First-principles data

We ran learned potential, on a structure that it relaxed and DFT didn't on the (001) surface of Pr2CuGe6 (C2/m) and found that its adsorption energy of H by a learned potential, on a structure that it relaxed and DFT didn't is -0.40 eV, its adsorption energy of S by a learned potential, on a structure that it relaxed and DFT didn't is -0.74 eV and its adsorption energy of H less that of S by a learned potential, on a structure that it relaxed and DFT didn't is 0.34 eV.

We ran learned potential, on a structure that it relaxed and DFT didn't on the (010) surface of Ir3PtSn4 (Pmn21) (slab: large) and found that its adsorption energy of H by a learned potential, on a structure that it relaxed and DFT didn't is -0.53 eV, its adsorption energy of S by a learned potential, on a structure that it relaxed and DFT didn't is -0.62 eV and its adsorption energy of H less that of S by a learned potential, on a structure that it relaxed and DFT didn't is 0.09 eV.

We ran learned potential, on a structure that it relaxed and DFT didn't on the Ga9 Ni3 Y1(101̄0) surface (#155) (slab: large) and found that its adsorption energy of H by a learned potential, on a structure that it relaxed and DFT didn't is -0.28 eV, its adsorption energy of S by a learned potential, on a structure that it relaxed and DFT didn't is -1.88 eV and its adsorption energy of H less that of S by a learned potential, on a structure that it relaxed and DFT didn't is 1.61 eV.

We ran learned potential, on a structure that it relaxed and DFT didn't on the (0001) surface of NiPt3 (R-3m) (slab: large) and found that its adsorption energy of H by a learned potential, on a structure that it relaxed and DFT didn't is -0.19 eV, its adsorption energy of O by a learned potential, on a structure that it relaxed and DFT didn't is 2.15 eV and its adsorption energy of H less that of O by a learned potential, on a structure that it relaxed and DFT didn't is -2.34 eV.

When the (101) surface of Mo4Zn3Al8Si (P4/mmm) is calculated with learned potential, on a structure that it relaxed and DFT didn't, the adsorption energy of H by a learned potential, on a structure that it relaxed and DFT didn't is -0.56 eV, the adsorption energy of N by a learned potential, on a structure that it relaxed and DFT didn't is -0.98 eV and the adsorption energy of H less that of N by a learned potential, on a structure that it relaxed and DFT didn't is 0.42 eV.

When the Ge13 Nd3 Ru4(1 0 0) surface (#223) is calculated with learned potential, on a structure that it relaxed and DFT didn't, the adsorption energy of H by a learned potential, on a structure that it relaxed and DFT didn't is -0.47 eV, the adsorption energy of S by a learned potential, on a structure that it relaxed and DFT didn't is -1.97 eV and the adsorption energy of H less that of S by a learned potential, on a structure that it relaxed and DFT didn't is 1.50 eV.

When the (001) surface of Nb3O7 (C2/m) (slab: large) is calculated with learned potential, on a structure that it relaxed and DFT didn't, the adsorption energy of H by a learned potential, on a structure that it relaxed and DFT didn't is 0.40 eV.

We ran learned potential, on a structure that it relaxed and DFT didn't on the Pd1 Se1(1 1 0) surface (#131) (slab: large) and found that its adsorption energy of H by a learned potential, on a structure that it relaxed and DFT didn't is 0.23 eV, its adsorption energy of CO by a learned potential, on a structure that it relaxed and DFT didn't is -0.76 eV and its adsorption energy of H less that of CO by a learned potential, on a structure that it relaxed and DFT didn't is 0.99 eV.